Computed values

Formula; Method; Remark; Barrier height Φ_Bn [eV]; Barrier height Φ_Bp [eV]
Ag3Sn(100)/Sr3P2O8(0001) stack; r2SCAN+rVV10 with HSE06 band edges; this method failed a lab check: a barrier's change between two metals on one substrate; 4.96; 2.57